DFT results

trigonal Y3Au2Al3 (P31m), Au-site Cd, substituted fraction x = 1/6 / r2SCAN / unit-cell edge length a 7.146 Å / unit-cell edge length c 4.102 Å / mean dopant–neighbour distance over the 9 closest atoms 3.004 Å / relative change in volume per atom 1.122 %
Ca2ScMoO6 (C2/m), N substituting for O (4-fold site), 16.7% N / LDA / electronic DOS in a window of about ±0.4 eV centered on the Fermi energy 0.000 states/eV per atom / net spin magnetisation per cell 0.000 Bohr magnetons / largest local magnetic moment (spin contribution) 0.000 Bohr magnetons
ZrSn2S5Se (Cm) / rVV10 / computed band gap E_g 0.2 eV
tetragonal La6AgGa(100) (I4/mmm), slab thickness = 10.6 Å / r2SCAN / mean NN distance 3.248 Å / separation of the film's two opposite outermost atomic planes 8.234 Å / minimum distance between any two atoms 3.136 Å
tetragonal ScPd7P2 (I4/mmm) / PBEsol / electronic DOS in a window of about ±0.4 eV centered on the Fermi energy 0.362 states/eV per atom
CuRh5Al9 (R3) / r2SCAN / mass density 5.973 g/cm3 / mean NN distance 2.496 Å / unit-cell edge length a 7.191 Å / unit-cell edge length c 15.29 Å / mean separation ⟨d⟩ between copper and its 11 closest neighbors 2.659 Å / mean separation ⟨d⟩ between rhodium and its 11 closest neighbors 2.641 Å
tetragonal Ru2PtCuAl2(110) (P4/mmm), slab thickness = 4.3 Å / r2SCAN / specific surface energy 1.9 J m⁻²
monoclinic Hf2ZrTaSe8 (Pm), two-dimensional structure, thickness 1 layer / vdW-DF2 (remark: doubtful) / E_vac − E_F 5.3 eV
rhombohedral Zr2AlN (R-3m), neutral Al antisite on the Zr site, 52-atom simulation cell, with respect to the elemental phases / HSE06 (remark: doubtful: it includes the strain energy of another functional's geometry) / formation energy 2.2 eV
tetragonal Ir5ZnAl4(110) (P4/mmm), slab thickness = 8.4 Å / r2SCAN / computed band gap E_g 0.0 eV
AgZn4 (I4/mmm), neutral Zn vacancy (next to 12 Zn), 25-atom cell / r2SCAN / average nearest-neighbor outward relaxation at the defect site -0.022 Å / max. displacement of host atoms 0.143 Å
RbLi2F3 (Immm), (100) surface, 7.7 Å film / HISS / ionisation energy 9.2 eV